{"formula": "amorphous InGaZnO4 of low density (5.24 g/cm³)", "case": "O atom (bonded to 1 In and 2 Ga; 3.10 Å from the defect) at an O vacancy (charge 0; the missing O was bonded to 2 Ga and 1 Zn; nearest metals Ga at 1.5 Å, Ga at 1.6 Å, Zn at 1.9 Å, Zn at 3.1 Å and Ga at 3.7 Å)", "xc": "LAK on r2SCAN geometries", "remark": "such values missed their lab check; a learned potential made the glass", "quadrupole coupling C_Q of ¹⁷O [MHz]": 5.47}